DFT results

Formula & Case & Method & Remark & Result \\
\hline
P-for-Ni substitution at the coincidence-type interphase boundary between (110)-oriented NiAl and (0001)-oriented Ru & 1 solute per 0.93 nm², 8:15 surface unit cell match, twist angle 30°, Ru strain -0.2% and -2.2% & DFT (r2SCAN) & not checked against measurements; an idealized interface, with no sites tried inside the Ru; the conductor would break within itself first & free-surface segregation energy from a substitutional site in bulk NiAl (negative if bound) (solute on the Ru fracture surface) -3.22 eV \\
S substituting for Ni at the metastable form of the coincidence interface of NiAl(110) with N-terminated wurtzite AlN(000-1) & one solute atom per 0.93 nm², matched at 8:11 surface cells, rotated by 12.4°, AlN strained by 3.7% and -2.7% & DFT (r2SCAN) & not checked against measurements; an idealized interface, with no sites tried inside the AlN; the clean interface may be only metastable; a lower, rearranged form isn't counted; the conductor would break within itself first; the fracture surfaces are metastable & free-surface segregation energy from a substitutional site in bulk NiAl (negative if bound) (solute on the NiAl fracture surface) -4.74 eV \\
S substituting for Al at the coincidence interface of NiAl(110) with two sheets of graphene & one solute atom per 1.04 nm², matched at 9:20 surface cells, rotated by 30°, graphene strained by 0.8% and -1.2% & r2SCAN+rVV10 & not checked against measurements; an idealized interface, with no sites tried inside the graphene & free-surface segregation energy from a substitutional site in bulk NiAl (negative if bound) (solute on the NiAl fracture surface) -2.06 eV \\